Simulation summary

Pd$_{2}$AgSb(110) in Fm-3m, 9.1 Å slab / DFT (PBEsol) / surface energy per unit area: 0.92 J/m²
Co$_{3}$Ag$_{2}$Al(100) in C2/m, 8.1 Å slab / r2SCAN meta-GGA (remark: doubtful: it includes the strain energy of another functional's geometry) / surface energy per unit area: 1.60 J/m²
PdNi$_{4}$(100) in C2/m, 7.2 Å slab / rMS-RPBEl (remark: doubtful: it includes the strain energy of another functional's geometry) / surface energy per unit area: 1.98 J/m²
ScTe (scandium monotelluride) in P4/nmm, (110) surface plane, 8.4 Å slab / PET-OMAD-S (machine-learned potential) / surface energy per unit area: 0.47 J/m²
TaV$_{2}$W$_{3}$(110) in P4/mmm, 8.8 Å slab / r2SCAN meta-GGA / surface energy per unit area: 3.04 J/m²
CdO (cadmium oxide) in Pm-3n, (111) surface plane, 5.4 Å slab / DFT (PBEsol) / surface energy per unit area: 0.60 J/m²; vs measured: CdO (Fm-3m): mean surface energy 0.5 J/m² (rough surface enthalpy from heat of dissolution of powder, heat of solution calorimetry)
CaAg2Ga in R-3m, (10-10) surface, 5.2 Å film / DFT (PBEsol) / surface energy per unit area: 0.76 J/m²
Pb$_{4}$CdTe$_{5}$(100) in C2/m, 7.7 Å slab / DFT (PBEsol) / surface energy per unit area: 0.46 J/m²